Calculated properties

When the reaction [C5H7O2]* + Mo(NtBu)2(NMe2)2 → NMe2* + [C5H7O2]Mo(NtBu)2(NMe2) (Mo(NtBu)2(NMe2)2 = bis(tert-butylimido)bis(dimethylamido)molybdenum) at a full inhibitor layer of acetylacetone (enol) (bound by Hacac + OH* → C5H7O2* + H2O; 3.6 per nm²) on a-Al2O3 with an OH site density of 7.2 sites/nm² (lateral cell area 1.11 nm², under 10 Pa of gas) is calculated with transition-state theory on optB88-vdW//r²SCAN+rVV10 (remark: not checked against measurements; a lower path may exist; crowded by its periodic images; from a constrained structure, not a true saddle; one patch of a glass that a learned potential made; the slab has a lower form; with estimated vibrations), the base-10 logarithm of the unimolecular rate constant from the adsorbed state in s⁻¹ at 250 °C is -50.0. When the reaction O-[C4H12NSi]* + AlMe2(OiPr) → O-AlMe(OiPr)* + [C4H12NSi]Me (AlMe2(OiPr) = isopropoxodimethylaluminium) at a full inhibitor layer of bis(dimethylamino)dimethylsilane (bound by SiMe2(NMe2)2 + H* → SiC4H12N* + C2H7N; 2.1 per nm²) on a-SiO2 with an OH site density of 4.1 sites/nm² (lateral cell area 1.45 nm², under 10 Pa of gas) is calculated with transition-state theory on rev-vdW-DF2//r²SCAN+rVV10 (remark: not checked against measurements; one patch of a glass that a learned potential made; the slab has a lower form; with estimated vibrations), the base-10 logarithm of the unimolecular rate constant from the adsorbed state in s⁻¹ at 250 °C is -6.8. When the reaction RuCp2 → Ru(C5H5)* + C5H5* (RuCp2 = bis(cyclopentadienyl)ruthenium) on a-HfO2 with an OH site density of 6.7 sites/nm² (lateral cell area 1.19 nm², under 10 Pa of gas) is calculated with transition-state theory on HSE06-D3(BJ)//r²SCAN+rVV10 (remark: r2SCAN+rVV10 missed its lab check on sticking probabilities; a higher saddle may lie on the way; a lower path may exist; crowded by its periodic images; one patch of a glass that a learned potential made; the saddle covers only part of the step; the saddle may be that of another motion; with estimated vibrations), the base-10 logarithm of the unimolecular rate constant from the adsorbed state in s⁻¹ at 250 °C is -14.7. When the reaction N-[C6H12BO2]* + MoO2Cl2 → N-MoOCl2(O[C6H12BO2])* at a full inhibitor layer of pinacolborane (bound by HBpin + H* → BC6H12O2* + H2; 1.7 per nm²) on amorphous Si3N4 with surface densities of 4.3 NH2 and 4.3 NH per nm² (lateral cell area 1.16 nm², under 10 Pa of gas) is calculated with transition-state theory on optB88-vdW//r²SCAN+rVV10 (remark: not checked against measurements; its edge-sharing tetrahedra may be unusually reactive; one patch of a glass that a learned potential made; the slab has a lower form; with estimated vibrations), the base-10 logarithm of the unimolecular rate constant from the adsorbed state in s⁻¹ at 400 °C is 2.1. When the reaction BuSH → C4H9S* + H* (by C-H scission; BuSH = butanethiol) on clean ruthenium (0001) surface (lateral cell area 1.01 nm², under 10 Pa of gas) is calculated with transition-state theory on optB88-vdW//r²SCAN+rVV10 (remark: r2SCAN+rVV10 missed its lab check on sticking probabilities; with estimated vibrations), the base-10 logarithm of the unimolecular rate constant from the adsorbed state in s⁻¹ at 250 °C is 7.2.